| formula | method | remark | per-path rate constant for hopping along the foot of the step at 25 °C [s⁻¹] | per-path rate constant for hopping along the foot of the step at 100 °C [s⁻¹] | per-path rate constant for hopping along the foot of the step at 250 °C [s⁻¹] | per-path rate constant for hopping along the foot of the step at 400 °C [s⁻¹] |
|---|---|---|---|---|---|---|
| isolated Al adatom at an In-alloyed A-type step edge on Al(111) (In in alternate edge sites) | transition-state theory on r2SCAN+rVV10 | this method missed its lab check on barriers; the adatom is metastable, as it's lower once it enters or rearranges the surface; the added element's arrangement is assumed | 7.7e+06 | 1.1e+08 | 2.4e+09 | 1.3e+10 |
| single Ru adatom at a B step of stepped Ru(0001) (triangular microfacet, every third step-edge site being Ni) | transition-state theory on RPBE with PBEsol's prefactor | the same calculation in r2SCAN+rVV10 missed its lab check on barriers; functionals disagree on its spin; the added element's arrangement is assumed | 8.5 | 1500 | 570000 | 1.5e+07 |